Calculated properties

formula & symmetry & case & functional & result \\
\hline
Ti₃Cu₄ & I4/mmm, tetragonal & uniaxial ε_[001] = +1%, ε⊥ = 0 & DFT-r2SCAN & magnetic moment 0.06 μB per atom \\
Cd₃S₂Se & R3m, rhombohedral & - & DFT (LDA) & calculated smallest direct gap 0.430 eV \\